HfMn2P2, (100) slab, about 8 Å thick (on the ordered crystal's own axes), with Re for the outermost Mn; HISS; computed band gap: 0.00 eV
Pb3CdS2Se2 in R-3m, (11-20) surface, 8.3 Å film; SCAN+rVV10 (remark: doubtful: it includes the strain energy of another functional's geometry); surface energy: 0.39 J/m2
AuGaSe2 in I-42m; PBEsol; mean electron effective mass: 0.46 m_e
RbAuS2O8 in P-1, neutral Cu interstitial, 36-atom cell, from the pure elements; LDA (remark: doubtful: it includes the strain energy of another functional's geometry); formation energy: 0.56 eV
AlRbS2 in Ama2, (110) surface, 7.8 Å film; HSE06; electron affinity: 2.43 eV
vacancy-ordered double perovskite Rb2HfCl6 in Fm-3m; r2SCAN+rVV10; formation energy: -2.36 eV/atom
CdGeO4Zn in Cm; r2SCAN; computed widest gap near the Fermi level: 1.111 eV; computed gap between filled and empty levels: 1.111 eV
ScZrS in P4/nmm, (100) surface, 9.0 Å film; SG4 (remark: doubtful: it includes the strain energy of another functional's geometry); surface energy: 1.51 J/m2
GaMg2O8Sc3 in Cm, neutral Ga antisite on the Sc site (site 1 of 3), 28-atom cell, from the pure elements; HSE06 (remark: doubtful: it includes the strain energy of another functional's geometry); formation energy: 5.37 eV
Ag2Ba4Mg in P63/mmc, neutral Mg antisite on the Ag site, 42-atom cell; SOGGA; density of states within about 0.4 eV of the Fermi level: 0.988 states/eV per atom
TiAl2 in Pmmn, (100) surface, 6.2 Å film; LDA (remark: doubtful: it includes the strain energy of another functional's geometry); surface energy: 1.58 J/m2
InTe (indium monotelluride) in I4/mcm, (101) surface, 10.8 Å film; MS2 (remark: doubtful: it includes the strain energy of another functional's geometry); surface energy: 0.42 J/m2
rutile VO2 in P42/mnm; r2SCAN+rVV10; computed band gap: 0.00 eV; vs experimental value: VO2 (P21/c): band gap = 0.6 eV
TiRh2 in Cmmm; r2SCAN; formation energy: -0.76 eV/atom
Fe3C-type Pt3Si, (001) surface, 5.5 Å film; r2SCAN; surface energy: 1.70 J/m2
Co3ScTi2 in P4/mmm, neutral Co antisite on the Ti site, 24-atom cell, from the pure elements; r2SCAN (remark: doubtful); formation energy: 1.48 eV
MnO6RaTe in P312, neutral Te self-interstitial, 27-atom cell, from the pure elements; r2SCAN+rVV10 (remark: doubtful: it includes the strain energy of another functional's geometry); formation energy: 4.52 eV
Cu3Au-type Ir3Sc, substitutional Hf impurity at the Sc site, 1 in 8; HSE06; substitution energy: -0.79 eV
ordered Ga0.625Al0.375N in R3m; PBE0; computed widest gap near the Fermi level: 4.197 eV; computed gap between filled and empty levels: 4.197 eV
A15 trichromium silicide, substitutional Cd impurity at the Cr site, 1 in 24; r2SCAN; density of states within about 0.4 eV of the Fermi level: 0.709 states/eV per atom
Y3NiAl3Ge2 in P-62m, (10-10) surface, 17.9 Å film; r2SCAN; density of states within about 0.2 eV of the Fermi level: 0.418 states/eV per atom
Ga3La in C2/m, (010) surface, 10.6 Å film; PET-OMat-S (machine-learned potential); surface energy: 0.83 J/m2
Ba2O4V in I4/mmm; r2SCAN+rVV10; net magnetic moment: 0.14 μB/atom
FeGaN2 in P-4m2; r2SCAN (remark: doubtful: the cell and its end members may not have kept one structure); energy of mixing from GaN and FeN in the F-43m structure: 321.0 meV/atom